| compound | space group | case | method | remark | result |
|---|---|---|---|---|---|
| GaAl | R-3m | (10-10) surface, 6.7 Å film | PBE+D3 | doubtful: it includes the strain energy of another functional's geometry | surface energy σ 0.82 J/m2 |
| (010)-oriented monoclinic VTa₂C₃ surface | C2/c | 13.9 Å thin film | r2SCAN+rVV10 | - | work function φ 4.21 eV |
| monoclinic GaIn₂Sc₃N₆ | C2/m | - | DFT-PBEsol | doubtful | directionally averaged hole effective mass (harmonic mean) 0.164 m_e |
| (010)-oriented orthorhombic ordered Sn₀.₅Si₀.₅O₂ surface | Cmmm | 6.5 Å thin film | PET-MAD-S 1.6 (machine-learned potential) | - | surface energy σ 1.17 J/m2 |
| In2Ga3AlSb3As3 | Cm | - | MACE-MPA-0+D3(BJ) (machine-learned potential) | - | polycrystalline longitudinal elastic wave velocity vl 4.099 km/s; polycrystalline transverse sound velocity 2.180 km/s; Debye temperature ΘD from the average sound velocity 240.4 K |
| (100)-oriented orthorhombic platinum silicide surface | - | 5.7 Å thin film | DFT-PBE | - | surface energy σ 1.43 J/m2 |
| HfTi3O8 | P-4m2 | neutral Ti vacancy (site 2 of 2), 48-atom cell, from the pure elements | PET-OMat-S (machine-learned potential) | - | E_form 14.65 eV |
| orthorhombic AlAg | Pmmn | V_Ag⁰, -1.2% biaxial strain in the (010) plane, 32-atom supercell | DFT-PBE | - | mean density of states in a window of roughly ±0.4 eV centred on EF 0.284 states/eV per atom |
| rhombohedral GaInSeTe | R3m | - | DFT (LDA) | - | lowest zone-centre optic mode frequency (negative when imaginary) 41.72 cm-1 |
| (010)-oriented orthorhombic Ti₃CN₂ surface | Cmmm | 12.7 Å thin film | rev-vdW-DF2 | - | calculated VBM–CBM gap 0.00 eV |
| tetragonal SnZnLi₂S₄ | I4̄ | Ga_Sn, 1 out of 4 | WC | - | substitutional energy 0.64 eV |
| monoclinic NaSbTeSe | P2/m | - | DFT (r2SCAN) | - | Γ-point frequency of the computational cell's topmost phonon branch 188.5 cm-1 |
| (100)-oriented tetragonal PdCs₂I₆ surface | I4/mmm | 13.3 Å thin film | HSE06@PBE | - | calculated VBM–CBM gap 1.32 eV |
| tetragonal Ge₂Si | I4̄m2 | Sn_Ge (next to 4 Ge), 1 out of 20 | HSE06@PBE | - | calculated largest energy gap near the Fermi level 0.982 eV; calculated electronic gap between occupied and empty levels 0.982 eV |
| Hf2ZrS4Se2 | C2/m | - | PBE+D3(BJ) | - | a-axis length 6.320 Å; lattice parameter b 10.96 Å; c-axis length 5.904 Å; volumetric mass density 5.967 g/cm3; mean nearest-neighbor separation 2.567 Å; interaxial angle β in the conventional cell 90.93 degrees |
| rutile-type tungsten dioxide | - | N_O, with 6.25% nitrogen | DFT-PBEsol | - | mean density of states in a window of roughly ±0.4 eV centred on EF 0.308 states/eV per atom |